Computed values

HfInZr₆ (Amm2, #38), uniaxial [001] strain of +0.8%
functional: PET-OMat-S (machine-learned potential)
volume: 23.0 Å³ per atom

Ti6W5Ru (Immm)
functional: r2SCAN meta-GGA
volume: 15.7 Å³ per atom